Simulation summary

MgMo₂O₇ [#148] by derived from AFQMC on cohesion (with the RPA's size correction) => correlation energy contribution to cohesion 2.96 eV atom⁻¹
Ga₃Ni₅Sc₈ [#221] by DFT-PBEsol => shear modulus 41 GPa, Young's modulus of elasticity 108 GPa
Be₃V [#221] by DFT-r2SCAN => volume per atom 9.4 Å³ per atom
As₂CdRbTi [#62] by DFT-r2SCAN => formation energy per atom -0.57 eV atom⁻¹
O₅RuSi [#3] by r2SCAN+U => volume per atom 12.0 Å³ per atom
ZnTiSb2O6 [P-1] by r2SCAN+rVV10 => mass per unit volume 5.57 g/cm³, formation energy with respect to competing phases 19 meV/atom, cohesive energy 4.99 eV atom⁻¹
Cu₃SSe₃Ta [#160] by DFT-r2SCAN => formation energy per atom -0.63 eV atom⁻¹
1T-CrTe₂ [#164] by r2SCAN+rVV10 => formation energy per atom -0.36 eV atom⁻¹
Co₂Fe₃Si₂ [#115] by DFT-r2SCAN => volume per atom 11.7 Å³ per atom
InSb by r2SCAN+rVV10 => net magnetic moment μ 0.00 μ_B/atom
O₅Pd₂S [#88] by DFT-r2SCAN => formation energy per atom -0.91 eV atom⁻¹
Sr2MgAlN3 [P-1] by DFT-r2SCAN => formation energy with respect to competing phases 106 meV/atom, cohesive energy 4.31 eV atom⁻¹
NaSbSe2 [C2/c] by r2SCAN+rVV10 => shear modulus 16 GPa, Young's modulus of elasticity 40 GPa
NSr₂(0001) surface [#166] by r2SCAN+rVV10 => vacuum work function 3.39 eV
BiGa₂O₅ [#14] by r2SCAN+rVV10 => mass per unit volume 8.05 g/cm³, formation energy with respect to competing phases 44 meV/atom, cohesive energy 4.60 eV atom⁻¹
DyN₂Zr₃ [#166], no spin by DFT-r2SCAN => mass per unit volume 7.54 g/cm³, electronic DOS g(E_F) 0.561 per eV per atom
Y8Si [P-1] by DFT-r2SCAN => formation energy per atom -0.18 eV atom⁻¹
InSi [#2] by DFT-r2SCAN => volume per atom 23.2 Å³ per atom
MnRu₂ [#63] by DFT-PBEsol => ω_log 25.0 meV, clean-limit London penetration depth 37 nm, coherence length ξ of the defect-free superconductor 187 nm, spread of SC gap Δ(k) over the FS 33 %, electron–phonon coupling constant times mean square phonon energy 355 meV²
Ti5Fe2AlC5 [P4/mmm] by DFT-r2SCAN => B_0 211 GPa
CmSI [#59] by r2SCAN+rVV10 => volume per atom 35.7 Å³ per atom
CoF₆Sb [#1] by r2SCAN+U+rVV10 => formation energy per atom -2.38 eV atom⁻¹
LaBiSbO6 [P21/c] by r2SCAN+rVV10 => volume per atom 14.7 Å³ per atom
AuNi₂ [#147] by DFT-r2SCAN => mass per unit volume 13.46 g/cm³, formation energy with respect to competing phases 26 meV/atom, cohesive energy 4.22 eV atom⁻¹, electronic DOS g(E_F) 0.88 per eV per atom
AgCoF5 [C2/c] by r2SCAN+U+rVV10 => net magnetic moment μ 0.00 μ_B/atom
B2 GaRu(221) surface by DFT-r2SCAN => specific surface energy 2.15 J m⁻²
LiV2MoRh4Sb4 [P-42m] by DFT-r2SCAN => maximum magnetic moment on an individual atom 1.31 μ_B, saturation magnetization 0.00 T, magnitude of the spin polarization at the Fermi level 0.00 %, magnetic energy difference ΔE = E_other − E_FM (lowest-energy other order) -40 meV per magnetic atom
AcBaMgNbO₆ [#216] by DFT-r2SCAN => mass per unit volume 7.20 g/cm³, cohesive energy 6.38 eV atom⁻¹
HfMnMo [#74] by DFT-r2SCAN => mass per unit volume 11.06 g/cm³, cohesive energy 5.21 eV atom⁻¹, electronic DOS g(E_F) 0.608 per eV per atom
CuFe₂O₄ [#12] by r2SCAN+U => shear modulus 38 GPa, Young's modulus of elasticity 103 GPa [measured: CuFe2O4 (phase not stated): Young's modulus 150 GPa (298 K, approximate)]
HgNa₂Sn [#194] by r2SCAN+rVV10 => mass per unit volume 5.72 g/cm³, formation energy with respect to competing phases -22 meV/atom, cohesive energy 1.90 eV atom⁻¹, electronic DOS g(E_F) 0.08 per eV per atom
Al3NTe3 [P-3m1] by r2SCAN+rVV10 => volume per atom 25.0 Å³ per atom